First-principles data

| compound | space group | case | functional | remark | result |
|---|---|---|---|---|---|
| TiHf3CN3 | Immm | - | PBEsol+DMFT | - | largest long-lived d-shell local moment in the paramagnetic state 0.112 μB; maximum instantaneous local moment of a d shell 1.449 μB; mass enhancement factor 1.094 |
| CuBrCl | P2/m | - | PBEsol+DMFT | - | largest long-lived d-shell local moment in the paramagnetic state 0.055 μB; maximum instantaneous local moment of a d shell 0.417 μB; mass enhancement factor 1.018 |
| CuRh2Pt | Cmmm | - | PBEsol+DMFT | - | largest long-lived d-shell local moment in the paramagnetic state 0.203 μB; maximum instantaneous local moment of a d shell 1.270 μB; mass enhancement factor 1.212 |
| PdPt2Fe | P4/mmm | - | PBEsol+DMFT | not the ground state | largest long-lived d-shell local moment in the paramagnetic state 2.700 μB; maximum instantaneous local moment of a d shell 2.900 μB |
| AuPd3 | I4/mmm | -2.25% isotropic strain within the (100) plane | PBEsol+DMFT | - | largest long-lived d-shell local moment in the paramagnetic state 0.106 μB; maximum instantaneous local moment of a d shell 0.691 μB; mass enhancement factor 1.191 |
| HgZnNi2Pt8 | I4/mmm | - | PBEsol+DMFT | - | largest long-lived d-shell local moment in the paramagnetic state 0.446 μB; maximum instantaneous local moment of a d shell 1.091 μB; mass enhancement factor 1.410 |
| L12 GaFe3 | Pm-3m | +3% shear deformation between [001] and [110] | PBEsol+DMFT | - | largest long-lived d-shell local moment in the paramagnetic state 1.767 μB; maximum instantaneous local moment of a d shell 2.319 μB |
| AlFe2La | R-3m | - | PBEsol+DMFT | - | largest long-lived d-shell local moment in the paramagnetic state 1.403 μB; maximum instantaneous local moment of a d shell 2.162 μB; mass enhancement factor 3.392 |
| Al9WMo2 | Fmmm | - | PBEsol+DMFT | - | largest long-lived d-shell local moment in the paramagnetic state 0.252 μB; maximum instantaneous local moment of a d shell 1.741 μB; mass enhancement factor 1.170 |
| AlCuNi2 | I4/mmm | -1% isotropic strain within the (001) plane | PBEsol+DMFT | - | largest long-lived d-shell local moment in the paramagnetic state 0.029 μB; maximum instantaneous local moment of a d shell 0.957 μB; mass enhancement factor 1.224 |
| VIrAl2 | P4/mmm | - | PBEsol+DMFT | - | largest long-lived d-shell local moment in the paramagnetic state 0.713 μB; maximum instantaneous local moment of a d shell 1.971 μB; mass enhancement factor 1.533 |
| Zn2FeMn | Fm-3m | - | PBEsol+DMFT | - | largest long-lived d-shell local moment in the paramagnetic state 3.159 μB; maximum instantaneous local moment of a d shell 3.353 μB |
| MoGaB4 | Immm | - | PBEsol+DMFT | - | largest long-lived d-shell local moment in the paramagnetic state 0.154 μB; maximum instantaneous local moment of a d shell 1.714 μB; mass enhancement factor 1.101 |
| IrRuNbMg | F-43m | - | PBEsol+DMFT | - | largest long-lived d-shell local moment in the paramagnetic state 0.058 μB; maximum instantaneous local moment of a d shell 1.692 μB |
| Co6ZnGaSi4 | P6/mmm | - | PBEsol+DMFT | - | largest long-lived d-shell local moment in the paramagnetic state 0.289 μB; maximum instantaneous local moment of a d shell 1.353 μB; mass enhancement factor 1.526 |
| FeBaAsO6 | P312 | - | PBEsol+DMFT | not the ground state | largest long-lived d-shell local moment in the paramagnetic state 2.899 μB; maximum instantaneous local moment of a d shell 3.158 μB |
| Mn2LaSb2 | P-3m1 | - | PBEsol+DMFT | - | largest long-lived d-shell local moment in the paramagnetic state 3.668 μB; maximum instantaneous local moment of a d shell 3.783 μB |
| CoAuBi3 | P21/m | - | PBEsol+DMFT | - | largest long-lived d-shell local moment in the paramagnetic state 0.259 μB; maximum instantaneous local moment of a d shell 1.409 μB; mass enhancement factor 1.301 |
| ZnPdLa2As2O2 | P-4m2 | - | PBEsol+DMFT | - | largest long-lived d-shell local moment in the paramagnetic state 0.061 μB; maximum instantaneous local moment of a d shell 0.768 μB; mass enhancement factor 1.023 |
| ZnRu3 | P4/mmm | - | PBEsol+DMFT | - | largest long-lived d-shell local moment in the paramagnetic state 0.212 μB; maximum instantaneous local moment of a d shell 1.597 μB; mass enhancement factor 1.263 |
| NiBaGe | P4/nmm | - | PBEsol+DMFT | - | largest long-lived d-shell local moment in the paramagnetic state 0.079 μB; maximum instantaneous local moment of a d shell 0.995 μB; mass enhancement factor 1.147 |
| Zn4MoHf | F-43m | - | PBEsol+DMFT | - | largest long-lived d-shell local moment in the paramagnetic state 0.244 μB; maximum instantaneous local moment of a d shell 1.786 μB; mass enhancement factor 1.131 |
| RuSi | Pnma | - | PBEsol+DMFT | - | largest long-lived d-shell local moment in the paramagnetic state 0.102 μB; maximum instantaneous local moment of a d shell 1.436 μB; mass enhancement factor 1.144 |
| L12 Co3Cr | - | - | PBEsol+DMFT | - | largest long-lived d-shell local moment in the paramagnetic state 0.806 μB; maximum instantaneous local moment of a d shell 2.246 μB; mass enhancement factor 1.742 |
| Zr3TiN2 | Amm2 | - | PBEsol+DMFT | - | largest long-lived d-shell local moment in the paramagnetic state 0.092 μB; maximum instantaneous local moment of a d shell 1.491 μB; mass enhancement factor 1.050 |
| Mg2NiN2 | C2/m | +1.5% biaxial strain in the (001) plane | PBEsol+DMFT | - | largest long-lived d-shell local moment in the paramagnetic state 0.055 μB; maximum instantaneous local moment of a d shell 1.055 μB; mass enhancement factor 1.265 |
| GaAlMn2LaSi | P4mm | - | PBEsol+DMFT | - | largest long-lived d-shell local moment in the paramagnetic state 1.068 μB; maximum instantaneous local moment of a d shell 2.152 μB; mass enhancement factor 2.289 |
| Al4CuMo | I4/mmm | - | PBEsol+DMFT | - | largest long-lived d-shell local moment in the paramagnetic state 0.000 μB; maximum instantaneous local moment of a d shell 1.692 μB; mass enhancement factor 1.034 |
| LiFeTi2O6 | R3 | - | PBEsol+DMFT | not the ground state | largest long-lived d-shell local moment in the paramagnetic state 4.665 μB; maximum instantaneous local moment of a d shell 4.699 μB |
| VAlO4 | P2/c | - | PBEsol+DMFT | - | largest long-lived d-shell local moment in the paramagnetic state 0.042 μB; maximum instantaneous local moment of a d shell 1.440 μB |
| ZnAuTiMg | F-43m | in the MgZrAuZn lattice | PBEsol+DMFT | - | largest long-lived d-shell local moment in the paramagnetic state 0.398 μB; maximum instantaneous local moment of a d shell 1.819 μB; mass enhancement factor 1.290 |
| Ruddlesden-Popper Fe2Sr3O6 | - | +4.5% shear deformation between [001] and [110] | PBEsol+DMFT | not the ground state | largest long-lived d-shell local moment in the paramagnetic state 4.626 μB; maximum instantaneous local moment of a d shell 4.661 μB |